Relaxed structures from a DFT study of Be on Si's site next to Be on Si's site in SiC (P63mc)

They can include metastable forms and reference structures, such as a clean host or a free molecule. Learned potentials proposed many of the starting structures, and made any amorphous part.

A periodic cell (Be2C200Si198, charge -1, net moment 1 μB), relaxed in HSE06:
400
Lattice="15.3638 0 0 -7.6819 13.3055 0 0 0 20.1123" pbc="T T T"
Si 3.073 -0.001 -0.002
Si 6.146 0 0
Si 9.219 0 0.001
Si 12.291 0 -0.001
Si 4.609 2.661 -0.001
Si 7.682 2.661 0.001
Si 10.755 2.662 0
Si -3.074 5.322 -0.001
Si 3.072 5.322 -0.001
Si 6.146 5.322 0
Si 9.219 5.322 0.001
Si -4.609 7.982 0
Si -1.537 7.983 -0.001
Si 1.537 7.983 -0.001
Si 4.609 7.983 0
Si 7.682 7.982 0
Si -6.146 10.643 -0.001
Si -3.073 10.644 0
Si 0 10.644 0.001
Si 3.073 10.645 0
Si 6.145 10.644 -0.001
C 6.146 0 1.886
C 9.219 0 1.885
C 12.291 0 1.884
C -1.537 2.661 1.881
C 1.538 2.66 1.878
C 4.609 2.661 1.884
C 7.682 2.661 1.885
C 10.755 2.661 1.883
C 0 5.322 1.882
C 3.072 5.321 1.884
C 6.145 5.321 1.886
C 9.219 5.321 1.885
C 12.289 5.323 1.881
C -4.609 7.982 1.884
C -1.537 7.983 1.883
C 1.537 7.983 1.884
C 4.609 7.982 1.886
C 7.682 7.982 1.886
C -6.145 10.642 1.884
C -3.072 10.644 1.885
C 0 10.644 1.886
C 3.073 10.644 1.886
C 6.146 10.643 1.885
C -4.609 13.304 1.883
C 7.682 13.301 1.879
Si 0.001 1.771 2.499
Si 3.073 1.773 2.514
Si 6.146 1.774 2.517
Si 9.22 1.775 2.52
Si 12.289 1.775 2.516
Si -1.541 4.438 2.511
Si 1.536 4.433 2.514
Si 4.608 4.434 2.516
Si 7.683 4.434 2.517
Si 10.756 4.434 2.522
Si -3.073 7.094 2.519
Si -0.001 7.096 2.511
Si 3.072 7.094 2.516
Si 6.146 7.095 2.516
Si 9.219 7.094 2.517
Si -4.608 9.755 2.515
Si -1.536 9.755 2.517
Si 1.536 9.757 2.516
Si 4.609 9.756 2.516
Si 7.682 9.756 2.515
Si -6.144 12.416 2.512
Si -3.072 12.418 2.515
Si 0.001 12.419 2.517
Si 3.073 12.419 2.517
Si 6.145 12.417 2.513
C 0.012 1.76 4.385
C 3.071 1.772 4.401
C 6.145 1.774 4.407
C 9.223 1.775 4.404
C 12.293 1.776 4.405
C -1.542 4.439 4.397
C 1.535 4.429 4.403
C 4.606 4.434 4.407
C 7.682 4.434 4.407
C 10.755 4.435 4.407
C -3.072 7.092 4.403
C 0 7.099 4.401
C 3.072 7.093 4.407
C 6.145 7.094 4.407
C 9.219 7.095 4.407
C -4.608 9.755 4.405
C -1.535 9.755 4.407
C 1.538 9.757 4.407
C 4.609 9.755 4.407
C 7.682 9.755 4.406
C -6.143 12.414 4.402
C -3.072 12.417 4.406
C 0.002 12.418 4.408
C 3.076 12.42 4.407
C 6.146 12.416 4.404
Si 3.072 0.001 5.029
Si 6.147 0 5.03
Si 9.222 0.006 5.034
Si 12.296 0.005 5.03
Si -1.531 2.67 4.995
Si 1.525 2.657 5.04
Si 4.604 2.659 5.03
Si 7.687 2.659 5.03
Si -0.004 5.308 5.019
Si 3.068 5.318 5.031
Si 6.146 5.319 5.03
Si 9.223 5.318 5.033
Si -4.605 7.978 5.03
Si -1.54 7.976 5.034
Si 1.536 7.981 5.03
Si 4.609 7.98 5.03
Si 7.684 7.98 5.03
Si -6.143 10.64 5.028
Si -3.072 10.642 5.029
Si 0 10.644 5.031
Si 3.074 10.646 5.029
Si 6.146 10.642 5.029
Si -7.679 13.299 5.023
Si 10.763 2.67 5.062
Si 12.285 5.315 5.066
C -1.226 2.56 6.822
C 6.146 0 6.915
C 12.296 0.003 6.913
C 1.524 2.636 6.896
C 4.596 2.661 6.915
C 7.68 2.66 6.914
C 10.771 2.656 6.913
C 3.071 5.32 6.916
C 6.144 5.321 6.914
C 9.218 5.321 6.915
C 12.286 5.322 6.916
C -0.003 5.457 6.874
C -4.612 7.986 6.915
C -1.534 7.984 6.917
C 1.54 7.991 6.915
C 4.609 7.98 6.915
C 7.681 7.98 6.915
C -6.143 10.638 6.913
C -3.071 10.643 6.914
C 0.002 10.644 6.916
C 3.075 10.647 6.914
C 6.145 10.638 6.915
C -7.666 13.281 6.907
C -4.609 13.3 6.914
C 1.543 13.304 6.917
Si 1.528 0.893 7.544
Si 4.606 0.887 7.542
Si 7.688 0.887 7.541
Si 10.765 0.92 7.544
Si 3.034 3.547 7.55
Si 6.142 3.548 7.544
Si 9.245 3.541 7.54
Si 4.608 6.204 7.545
Si 7.686 6.203 7.543
Si 10.771 6.197 7.539
Si -3.075 8.865 7.545
Si -0.003 8.867 7.546
Si 3.078 8.873 7.546
Si 6.146 8.865 7.544
Si 9.22 8.864 7.544
Si -4.61 11.529 7.544
Si -1.535 11.531 7.543
Si 1.538 11.536 7.544
Si 4.612 11.535 7.545
Si 7.684 11.516 7.546
Si 13.841 0.866 7.556
Si -1.582 6.177 7.561
Si 1.549 6.207 7.561
Be -0.015 3.458 7.672
Be 12.024 3.721 7.671
C 1.534 0.891 9.434
C 4.608 0.887 9.434
C 7.682 0.887 9.434
C 10.755 0.888 9.437
C 13.828 0.892 9.432
C 3.069 3.55 9.436
C 6.144 3.548 9.435
C 9.219 3.547 9.434
C 12.282 3.556 9.436
C -1.54 6.213 9.444
C 1.539 6.214 9.442
C 4.609 6.209 9.436
C 7.681 6.208 9.435
C 10.754 6.212 9.435
C -3.074 8.872 9.436
C 0 8.871 9.438
C 3.074 8.873 9.437
C 6.145 8.87 9.436
C 9.218 8.871 9.436
C -4.61 11.533 9.435
C -1.537 11.532 9.435
C 1.537 11.532 9.436
C 4.611 11.534 9.436
C 7.682 11.532 9.436
C 0.003 3.566 9.451
Si -1.548 2.699 10.011
Si 1.511 2.68 10.044
Si 10.78 2.672 10.043
Si -0.005 5.307 10.046
Si 12.293 5.299 10.047
Si -0.002 0.009 10.053
Si 3.067 0.005 10.053
Si 6.146 0.002 10.053
Si 9.223 0.005 10.053
Si 12.291 0.009 10.052
Si 4.604 2.663 10.052
Si 7.687 2.664 10.051
Si 3.07 5.321 10.057
Si 6.146 5.321 10.055
Si 9.224 5.319 10.051
Si -1.538 7.978 10.056
Si 1.535 7.984 10.058
Si 4.609 7.983 10.056
Si 7.683 7.981 10.055
Si 10.755 7.978 10.054
Si -6.146 10.644 10.055
Si -3.074 10.644 10.055
Si 0 10.645 10.055
Si 3.074 10.648 10.055
Si 6.145 10.646 10.055
C -0.001 0.002 11.941
C 3.072 0.001 11.941
C 6.145 0.001 11.941
C 9.218 0.001 11.942
C 12.292 0.002 11.941
C -1.538 2.662 11.932
C 1.539 2.661 11.943
C 4.608 2.662 11.941
C 7.681 2.661 11.941
C 10.75 2.66 11.944
C -3.074 5.329 11.947
C 0 5.331 11.945
C 3.073 5.323 11.944
C 6.145 5.322 11.942
C 9.218 5.323 11.942
C -4.61 7.986 11.943
C -1.537 7.987 11.945
C 1.537 7.987 11.945
C 4.609 7.984 11.943
C 7.682 7.984 11.942
C -6.146 10.646 11.942
C -3.073 10.646 11.942
C 0 10.646 11.943
C 3.073 10.647 11.943
C 6.145 10.645 11.942
Si -0.005 1.782 12.561
Si 3.069 1.777 12.567
Si 6.145 1.776 12.567
Si 9.221 1.777 12.568
Si 12.293 1.782 12.562
Si -1.538 4.434 12.561
Si 1.531 4.436 12.566
Si 4.608 4.435 12.569
Si 7.684 4.435 12.567
Si 10.758 4.434 12.566
Si -3.073 7.095 12.569
Si -0.002 7.097 12.57
Si 3.071 7.097 12.57
Si 6.146 7.096 12.569
Si 9.22 7.095 12.568
Si -4.609 9.758 12.569
Si -1.537 9.758 12.569
Si 1.536 9.76 12.57
Si 4.609 9.759 12.569
Si 7.682 9.758 12.569
Si -6.147 12.422 12.567
Si -3.074 12.42 12.568
Si 0.001 12.421 12.568
Si 3.074 12.423 12.568
Si 6.145 12.422 12.567
C -0.001 1.775 14.46
C 3.073 1.774 14.463
C 6.145 1.775 14.462
C 9.216 1.774 14.463
C 12.291 1.775 14.461
C -1.537 4.436 14.461
C 1.536 4.436 14.462
C 4.609 4.436 14.463
C 7.681 4.436 14.462
C 10.754 4.436 14.463
C -3.073 7.099 14.465
C 0 7.1 14.465
C 3.072 7.097 14.463
C 6.145 7.097 14.463
C 9.218 7.097 14.462
C -4.609 9.759 14.462
C -1.537 9.76 14.463
C 1.536 9.759 14.463
C 4.609 9.758 14.463
C 7.682 9.758 14.462
C -6.146 12.419 14.462
C -3.073 12.42 14.462
C 0 12.42 14.462
C 3.073 12.42 14.462
C 6.145 12.419 14.461
Si -0.001 0.003 15.079
Si 3.072 0.001 15.081
Si 6.145 0.001 15.082
Si 9.218 0.002 15.082
Si 12.291 0.003 15.08
Si -1.537 2.662 15.078
Si 1.535 2.662 15.079
Si 4.609 2.661 15.082
Si 7.682 2.661 15.082
Si 10.755 2.662 15.08
Si -3.072 5.323 15.079
Si -0.002 5.323 15.08
Si 3.071 5.322 15.081
Si 6.146 5.322 15.082
Si 9.219 5.322 15.081
Si -4.609 7.984 15.082
Si -1.537 7.985 15.083
Si 1.535 7.985 15.083
Si 4.609 7.984 15.082
Si 7.682 7.983 15.082
Si -6.146 10.646 15.081
Si -3.073 10.646 15.082
Si 0 10.646 15.082
Si 3.073 10.646 15.082
Si 6.145 10.646 15.081
C 0 0 16.968
C 3.073 0 16.969
C 6.145 0 16.969
C 9.218 0 16.97
C 12.291 0 16.968
C -1.537 2.662 16.967
C 1.536 2.661 16.968
C 4.609 2.661 16.969
C 7.681 2.661 16.97
C 10.754 2.661 16.968
C -3.073 5.323 16.968
C 0 5.323 16.968
C 3.073 5.323 16.969
C 6.145 5.323 16.969
C 9.218 5.323 16.969
C -4.61 7.984 16.97
C -1.537 7.985 16.97
C 1.537 7.984 16.97
C 4.609 7.984 16.97
C 7.681 7.983 16.969
C -6.146 10.645 16.969
C -3.073 10.645 16.969
C 0 10.645 16.97
C 3.073 10.645 16.97
C 6.145 10.644 16.969
Si 1.536 0.887 17.595
Si 4.609 0.887 17.597
Si 7.682 0.888 17.598
Si 10.755 0.888 17.597
Si 13.827 0.888 17.596
Si -0.001 3.549 17.595
Si 3.072 3.548 17.596
Si 6.145 3.548 17.598
Si 9.218 3.548 17.598
Si 12.291 3.549 17.596
Si -1.537 6.209 17.597
Si 1.536 6.209 17.597
Si 4.609 6.209 17.598
Si 7.682 6.209 17.598
Si 10.754 6.209 17.597
Si -3.073 8.871 17.598
Si 0 8.871 17.598
Si 3.073 8.871 17.598
Si 6.145 8.87 17.598
Si 9.218 8.87 17.598
Si -4.609 11.532 17.597
Si -1.537 11.532 17.598
Si 1.536 11.532 17.598
Si 4.609 11.532 17.597
Si 7.682 11.532 17.596
C 1.536 0.886 19.487
C 4.609 0.887 19.489
C 7.682 0.887 19.49
C 10.755 0.887 19.489
C 13.827 0.887 19.488
C 0 3.548 19.487
C 3.073 3.548 19.488
C 6.146 3.548 19.49
C 9.218 3.548 19.49
C 12.29 3.548 19.487
C -1.537 6.209 19.489
C 1.537 6.209 19.489
C 4.609 6.209 19.49
C 7.682 6.209 19.49
C 10.754 6.209 19.489
C -3.073 8.87 19.49
C 0 8.871 19.49
C 3.073 8.871 19.49
C 6.145 8.87 19.49
C 9.218 8.87 19.49
C -4.609 11.531 19.489
C -1.536 11.531 19.49
C 1.536 11.531 19.49
C 4.609 11.531 19.49
C 7.682 11.53 19.488
Si -1.538 2.662 20.108
Si 1.537 2.661 20.107
Si -0.001 5.322 20.11
Si -7.682 13.304 20.107

A periodic cell (Be2C200Si198, charge -2), relaxed in HSE06:
400
Lattice="15.3638 0 0 -7.6819 13.3055 0 0 0 20.1123" pbc="T T T"
Si 0.002 0.001 0.002
Si 3.074 0 0
Si 6.146 0 0.002
Si 9.218 0.001 0.002
Si 12.292 0.001 0.002
Si -1.537 2.663 0
Si 7.681 2.661 0.002
Si 10.754 2.662 0.002
Si -3.074 5.324 0.001
Si -0.002 5.324 -0.001
Si 3.072 5.323 -0.002
Si 6.146 5.323 0
Si 9.218 5.323 0.002
Si -4.609 7.986 0.003
Si -1.537 7.985 0.002
Si 1.536 7.985 0.001
Si 4.61 7.984 0.001
Si 7.683 7.985 0.003
Si -6.144 10.646 0.004
Si -3.073 10.646 0.004
Si 0 10.646 0.002
Si 3.073 10.645 0.002
Si 6.147 10.646 0.003
C 0.003 0.002 1.886
C 3.075 0.002 1.881
C 6.147 0 1.882
C 9.22 0.001 1.884
C 12.293 0.001 1.886
C -1.538 2.663 1.885
C 1.531 2.667 1.874
C 4.612 2.664 1.876
C 7.681 2.661 1.885
C 10.754 2.662 1.886
C -3.074 5.324 1.886
C -0.002 5.326 1.883
C 3.072 5.325 1.881
C 6.146 5.324 1.882
C 9.217 5.323 1.886
C -4.609 7.986 1.886
C -1.537 7.986 1.885
C 1.537 7.985 1.885
C 4.61 7.985 1.885
C 7.683 7.985 1.886
C -6.143 10.648 1.886
C -3.072 10.647 1.884
C 0.001 10.645 1.883
C 3.074 10.645 1.886
C 6.148 10.646 1.886
Si 0 1.776 2.515
Si 3.07 1.781 2.498
Si 6.143 1.771 2.523
Si 9.216 1.773 2.519
Si 12.29 1.775 2.517
Si -1.538 4.438 2.517
Si 1.535 4.439 2.513
Si 4.609 4.436 2.513
Si 7.681 4.434 2.518
Si 10.753 4.436 2.518
Si -3.073 7.1 2.519
Si -0.002 7.101 2.517
Si 3.073 7.098 2.517
Si 6.147 7.097 2.518
Si 9.219 7.099 2.52
Si -4.607 9.763 2.528
Si -1.537 9.762 2.524
Si 1.535 9.76 2.519
Si 4.612 9.759 2.519
Si 7.686 9.761 2.523
Si -6.14 12.421 2.524
Si -3.068 12.419 2.526
Si -0.001 12.419 2.524
Si 3.073 12.42 2.519
Si 6.149 12.42 2.52
C -0.003 1.779 4.404
C 3.063 1.8 4.37
C 6.139 1.771 4.405
C 9.215 1.773 4.407
C 12.289 1.776 4.407
C -1.539 4.438 4.406
C 1.531 4.443 4.401
C 4.607 4.437 4.397
C 7.68 4.433 4.406
C 10.753 4.436 4.407
C -3.073 7.099 4.407
C -0.002 7.101 4.405
C 3.073 7.098 4.406
C 6.147 7.095 4.408
C 9.219 7.097 4.408
C -4.607 9.761 4.409
C -1.538 9.764 4.405
C 1.538 9.759 4.407
C 4.614 9.759 4.408
C 7.689 9.763 4.406
C -6.134 12.427 4.413
C -3.069 12.421 4.406
C 0 12.42 4.403
C 3.077 12.419 4.407
C 6.152 12.422 4.409
Si 0.013 0.003 5.036
Si 3.095 0.025 5.017
Si 12.295 0 5.032
Si 4.598 2.65 5.031
Si -1.539 2.663 5.03
Si 1.533 2.669 5.024
Si 7.671 2.654 5.034
Si 10.749 2.66 5.031
Si -3.076 5.327 5.031
Si -0.003 5.329 5.029
Si 3.073 5.321 5.03
Si 6.141 5.316 5.03
Si 9.214 5.323 5.031
Si -4.609 7.993 5.036
Si -1.538 7.995 5.033
Si 1.536 7.987 5.03
Si 4.612 7.984 5.03
Si 7.685 7.99 5.032
Si -0.005 10.65 5.04
Si 3.074 10.645 5.032
Si 6.156 10.646 5.036
Si 1.532 13.301 5.036
Si 6.14 0 5.08
Si -6.128 10.654 5.068
Si -3.08 10.655 5.074
C 3.151 0.348 6.842
C 0.011 0.006 6.917
C 9.232 -0.001 6.917
C 12.299 0.002 6.915
C 7.675 2.648 6.915
C 1.508 2.695 6.907
C 4.553 2.669 6.88
C 10.749 2.66 6.915
C 13.818 2.664 6.915
C -0.009 5.332 6.913
C 3.064 5.324 6.914
C 6.134 5.3 6.914
C 9.215 5.318 6.915
C 12.286 5.324 6.915
C -4.608 7.985 6.916
C -1.535 7.981 6.915
C 1.537 7.983 6.915
C 4.612 7.98 6.915
C 7.681 7.979 6.915
C -3.064 10.646 6.919
C 0.005 10.64 6.919
C 3.078 10.644 6.916
C -6.137 10.662 6.917
C 6.151 10.651 6.919
C -1.512 13.289 6.918
Si 7.654 0.857 7.537
Si 10.755 0.883 7.542
Si 13.836 0.886 7.544
Si 3.063 3.532 7.541
Si 6.115 3.49 7.544
Si 9.204 3.54 7.542
Si 12.282 3.549 7.542
Si -0.017 3.561 7.544
Si -1.543 6.218 7.542
Si 1.533 6.211 7.542
Si 4.605 6.2 7.54
Si 7.676 6.2 7.542
Si 10.749 6.217 7.542
Si -3.071 8.903 7.536
Si -0.003 8.878 7.54
Si 3.074 8.87 7.541
Si 6.15 8.874 7.54
Si 9.227 8.902 7.539
Si 1.532 11.53 7.539
Si 4.616 11.53 7.542
Si 7.722 11.528 7.543
Si -1.568 11.55 7.537
Be 4.672 0.76 7.624
Si 1.54 0.916 7.554
Be -4.579 11.244 7.666
C 1.536 0.888 9.436
C 7.685 0.881 9.436
C 10.757 0.885 9.436
C 13.828 0.887 9.436
C -0.004 3.55 9.436
C 3.07 3.543 9.433
C 6.138 3.537 9.433
C 9.214 3.545 9.435
C 12.288 3.548 9.435
C -1.539 6.209 9.436
C 1.535 6.208 9.435
C 4.607 6.206 9.433
C 7.677 6.205 9.434
C 10.751 6.209 9.435
C -3.071 8.87 9.435
C 0.001 8.868 9.435
C 3.074 8.868 9.434
C 6.145 8.869 9.434
C 9.217 8.871 9.435
C -4.607 11.522 9.441
C -1.533 11.529 9.439
C 1.539 11.529 9.435
C 4.611 11.53 9.436
C 7.683 11.532 9.438
C 4.618 0.878 9.458
Si 6.12 0.007 10.037
Si 9.212 -0.001 10.05
Si 4.604 2.613 10.036
Si 7.674 2.648 10.047
Si 3.072 5.311 10.05
Si 6.141 5.308 10.047
Si -4.608 7.992 10.047
Si 7.687 7.985 10.048
Si -0.01 10.65 10.048
Si -6.118 10.663 10.041
Si -3.089 10.664 10.037
Si -4.576 13.286 10.007
Si 12.292 -0.001 10.052
Si 1.54 2.654 10.051
Si 10.75 2.659 10.052
Si 13.826 2.66 10.053
Si -0.003 5.322 10.053
Si 9.215 5.32 10.051
Si 12.288 5.324 10.052
Si -1.542 7.99 10.05
Si 1.534 7.983 10.052
Si 4.611 7.98 10.051
Si 3.072 10.645 10.051
Si 6.154 10.647 10.05
Si -7.672 13.303 10.051
C 0 -0.001 11.942
C 1.535 2.661 11.942
C 4.607 2.664 11.943
C 7.68 2.659 11.94
C 10.753 2.66 11.942
C 13.826 2.661 11.942
C -3.074 5.322 11.942
C -0.001 5.322 11.942
C 3.072 5.321 11.941
C 6.144 5.319 11.939
C 9.217 5.321 11.941
C -4.61 7.983 11.941
C -1.536 7.982 11.943
C 1.537 7.982 11.942
C 4.609 7.981 11.941
C 7.681 7.981 11.94
C -3.068 10.641 11.946
C 0.003 10.642 11.943
C 3.074 10.642 11.942
C 6.145 10.642 11.942
C 9.213 10.64 11.946
C -4.615 13.303 11.937
C -1.529 13.3 11.948
C 1.538 13.303 11.943
C 4.61 13.304 11.942
Si 0.002 1.771 12.565
Si 3.076 1.764 12.559
Si 6.139 1.767 12.561
Si 9.214 1.771 12.565
Si 12.29 1.773 12.567
Si -1.537 4.435 12.567
Si 1.537 4.432 12.566
Si 4.608 4.427 12.565
Si 7.679 4.431 12.564
Si 10.753 4.434 12.566
Si -3.074 7.099 12.565
Si -0.001 7.097 12.566
Si 3.073 7.093 12.565
Si 6.146 7.093 12.564
Si 9.219 7.097 12.565
Si -4.608 9.763 12.562
Si -1.538 9.761 12.566
Si 1.535 9.757 12.566
Si 4.611 9.756 12.566
Si 7.686 9.757 12.566
Si -6.138 12.417 12.562
Si -3.076 12.42 12.557
Si -0.003 12.417 12.567
Si 3.072 12.417 12.567
Si 6.149 12.417 12.566
C -0.001 1.774 14.462
C 3.072 1.774 14.461
C 6.145 1.774 14.462
C 9.218 1.773 14.462
C 12.29 1.773 14.462
C -1.537 4.435 14.462
C 1.536 4.435 14.461
C 4.609 4.436 14.462
C 7.681 4.434 14.461
C 10.754 4.435 14.462
C -3.073 7.096 14.462
C 0 7.096 14.462
C 3.073 7.096 14.461
C 6.145 7.095 14.46
C 9.218 7.096 14.461
C -4.609 9.756 14.462
C -1.534 9.756 14.464
C 1.538 9.756 14.462
C 4.609 9.756 14.462
C 7.68 9.755 14.463
C -6.147 12.417 14.463
C -3.073 12.418 14.462
C 0.003 12.416 14.465
C 3.074 12.417 14.462
C 6.145 12.417 14.462
Si 3.073 -0.001 15.077
Si -1.536 2.66 15.08
Si 1.538 2.659 15.079
Si 4.608 2.659 15.077
Si 7.68 2.659 15.079
Si 10.753 2.66 15.081
Si -3.074 5.323 15.081
Si 0 5.322 15.08
Si 3.073 5.321 15.08
Si 6.144 5.321 15.08
Si 9.217 5.322 15.08
Si -4.61 7.985 15.08
Si -1.536 7.984 15.081
Si 1.537 7.983 15.081
Si 4.61 7.982 15.08
Si 7.681 7.983 15.08
Si -6.146 10.644 15.079
Si -3.073 10.646 15.078
Si 0.001 10.644 15.082
Si 3.073 10.643 15.081
Si 6.146 10.643 15.081
Si -7.68 13.304 15.08
Si -1.537 13.304 15.077
Si 1.536 13.304 15.081
Si 4.61 13.304 15.081
C -0.001 0 16.969
C 3.073 0 16.968
C 6.146 0 16.968
C 9.219 0 16.97
C 12.291 0 16.969
C -1.537 2.661 16.968
C 1.535 2.661 16.968
C 4.609 2.661 16.967
C 7.682 2.661 16.968
C 10.754 2.661 16.969
C -3.073 5.322 16.969
C -0.001 5.323 16.968
C 3.072 5.323 16.968
C 6.146 5.323 16.968
C 9.218 5.322 16.969
C -4.609 7.983 16.969
C -1.537 7.983 16.969
C 1.537 7.983 16.969
C 4.61 7.983 16.969
C 7.682 7.983 16.969
C -6.146 10.644 16.969
C -3.072 10.644 16.968
C 0.001 10.644 16.97
C 3.073 10.644 16.969
C 6.146 10.645 16.97
Si 1.537 0.887 17.596
Si 4.609 0.886 17.596
Si 7.681 0.887 17.597
Si 10.755 0.887 17.599
Si 13.828 0.887 17.598
Si -0.001 3.549 17.595
Si 3.073 3.548 17.595
Si 6.146 3.548 17.596
Si 9.218 3.548 17.598
Si 12.29 3.549 17.598
Si -1.537 6.21 17.598
Si 1.536 6.21 17.597
Si 4.609 6.209 17.597
Si 7.682 6.21 17.598
Si 10.754 6.21 17.598
Si -3.073 8.872 17.598
Si 0 8.871 17.598
Si 3.073 8.87 17.598
Si 6.146 8.871 17.598
Si 9.219 8.871 17.599
Si -4.609 11.532 17.597
Si -1.537 11.532 17.598
Si 1.536 11.532 17.599
Si 4.61 11.532 17.599
Si 7.683 11.532 17.598
C 1.537 0.888 19.488
C 4.61 0.888 19.487
C 7.683 0.888 19.489
C 10.756 0.888 19.49
C 13.828 0.888 19.49
C 3.073 3.549 19.486
C 6.147 3.55 19.486
C 9.218 3.549 19.49
C 12.29 3.549 19.49
C -0.003 3.551 19.486
C -1.538 6.211 19.489
C 1.536 6.21 19.488
C 4.609 6.21 19.489
C 7.682 6.211 19.489
C 10.754 6.211 19.49
C -3.073 8.871 19.49
C 0 8.871 19.49
C 3.073 8.871 19.49
C 6.146 8.871 19.49
C 9.218 8.872 19.491
C -4.609 11.532 19.488
C -1.536 11.532 19.489
C 1.537 11.532 19.49
C 4.61 11.532 19.491
C 7.683 11.532 19.49
Si 1.534 2.663 20.107
Si 4.611 2.662 20.108
